Simulation summary

SrYScTe$_4$ (space group P2/m, no. 10) by HSE06+D3 => magnetic moment per atom 0.00 μ_B/atom
Sc$_2$RhGa$_8$ (space group P4/mmm, no. 123), (113) surface plane by RPBE => ΔE_N (RPBE) -0.08 eV
PbBiO(AsO4) (space group P-1) by HSE => calculated min. direct gap 4.53 eV, calculated band-gap energy (incl. SOC) 4.05 eV
CrNi$_6$Ga (space group P4/mmm, no. 123) by r²SCAN => elongation of the equilibrium morphology 1, equilibrium crystal shape (ECS) flatness 1.05, Wulff-averaged surface energy 2.17 J/m², formation energy of a 5-nanometer particle 0.060 eV/atom, ECS sphericity 0.93, contribution of {001} to the surface area of the equilibrium crystal shape (ECS) 10 %
CdGa$_4$Sb$_4$S (space group R3m, no. 160) by r²SCAN+rVV10 => equilibrium crystal shape (ECS) flatness 1, Wulff-averaged surface energy 0.66 J/m²
Th$_3$Si$_2$S (space group Immm, no. 71) by r²SCAN (remark: 93% if the elements aren't told apart) => percentage of total facet area from the dominant form in the equilibrium morphology 62 %
wurtzite zinc monosulfide (space group P6$_3$mc, no. 186) by a fit to the RPA's screening (on r²SCAN's bands) => range-separation parameter μ 1.29 Å⁻¹
SrZn7O8 (space group P3m1) by HSE => magnetic moment per atom 0.00 μ_B/atom
Ni$_2$SnP (space group Pnma, no. 62) by r²SCAN => K$_0$ 140 GPa
Zr$_3$GaO (space group Cmcm, no. 63), (131) surface plane by r²SCAN+rVV10 => surface formation energy 2.02 J/m²
melilite-type Ca$_2$ZnGe$_2$O$_7$ by r²SCAN (remark: without LO-TO splitting) => highest phonon wavenumber at q = 0 (without LO–TO splitting) 858 cm⁻¹
Sr3HfSn12O16 (space group P1) by HSE => calculated band gap 0.47 eV
Mg$_3$NiGa$_3$ (space group C2/m, no. 12), (001) surface plane, ISPIN = 1 by r²SCAN => surface formation energy 0.89 J/m²
Ta$_3$Zn$_3$C (space group Fd$\bar{3}$m, no. 227), (111) surface plane by r²SCAN (remark: on the Zn side of (111), with the saddle 0.59 eV below the gas) => r2SCAN activation energy for H$_2$O dissociation from the gas phase 0.00 eV
ZnGa2GeN4 (space group I-42m), (110) surface by band alignment (HSE06, as a correction to r²SCAN+rVV10) => band-edge margin for hydrogen production at pH 7 with the HSE06 hybrid functional 0.40 eV, depth of the valence band edge below the water oxidation level at pH 7 with the HSE06 hybrid functional 1.37 eV, min(HER margin, OER margin) at pH = 7 (HSE06, most stable surface) 0.40 eV
Sb2SiSe4 (space group R-3m) by rev-vdW-DF2 => ρ 5.54 g/cm³, energy relative to the most stable decomposition products 114 meV/atom
rubidium aluminate (space group Fd$\bar{3}$m, no. 227) by r²SCAN+rVV10 => K$_0$ 103 GPa
TiNb$_2$C$_2$ (space group C2/c, no. 15) by r²SCAN+rVV10 => magnetic moment per atom 0.00 μ_B/atom
Sr$_5$Au$_2$O$_8$ (space group I4/mmm, no. 139) by r²SCAN+rVV10 => formation energy from the elements -2.26 eV/atom
Co4Pt (space group I4/m) by r²SCAN => magnetic moment per atom 1.62 μ_B/atom
Ca$_7$Ni$_{12}$VO$_{32}$ (space group P1, no. 1) by r²SCAN+U (remark: the magnetic order is undecided) => largest atomic magnetic moment 0.94 Bohr magnetons, saturation magnetization 0.06 T, ferromagnetic stabilization energy relative to the lowest competing magnetic order 0.0 meV per magnetic atom
Mg$_{16}$Te$_{15}$ (space group I$\bar{4}$3m, no. 217), ISPIN = 1 by r²SCAN+rVV10 => ρ 3.73 g/cm³, crystal binding energy relative to isolated atoms 3.09 eV/atom
UAu2 (space group P6/mmm) by r²SCAN => formation energy from the elements -0.48 eV/atom
MgCu$_4$Sb (space group F$\bar{4}$3m, no. 216), (100) surface plane by r²SCAN => surface formation energy 0.95 J/m²
FeRhAl$_2$ (space group P4/mmm, no. 123) by r²SCAN => ρ 6.85 g/cm³, energy relative to the most stable decomposition products 45 meV/atom, crystal binding energy relative to isolated atoms 4.98 eV/atom, N(E$_F$) 0.40 per eV per atom
Ag$_2$HgSe$_2$ (space group P2$_1$/c, no. 14) by the study of doping limits (r²SCAN, against HSE06's band edges) => E$_C$ − E$_F$ at the n-type doping limit -0.23 eV
rhodium diarsenide (space group P2$_1$/c, no. 14), neutral vacancy on the As sublattice (V$_{\mathrm{As}}$) by r²SCAN+rVV10 => E$_{vac}$ (most electronegative element) 3.25 eV, change in net magnetic moment per vacancy 0.00 Bohr magnetons
Cd$_2$Si$_2$Sb$_3$P (space group C2, no. 5), (110) surface plane by r²SCAN (remark: may be polar) => surface formation energy 0.60 J/m²
Y$_5$Sn$_3$ (space group P6$_3$/mcm, no. 193), neutral vacancy on the Y sublattice (V$_{\mathrm{Y}}$) by r²SCAN => change in net magnetic moment per vacancy 0.00 Bohr magnetons
SnGeTe2 (space group Pm), Cu on Sn's site by a hydrogen-like model (on r²SCAN+rVV10's band mass) (remark: a hydrogen-like estimate) => acceptor ionization energy ΔE$_A$ from the valence band edge 0.00 eV
C15b YMgNi$_4$, (210) surface plane by r²SCAN => surface formation energy 1.92 J/m²
SrRh$_2$Si$_2$ (space group I4/mmm, no. 139) by r²SCAN => K$_0$ 92 GPa